First-principles data

PBEsol run on Ir3DyB2 [P6/mmm, No. 191] finished: net magnetic moment μ = 0.8 μ_B/atom
PBE run on IrCo [P-3m1, No. 164], 2 + 2 superlattice finished: net magnetic moment μ = 0.8 μ_B/atom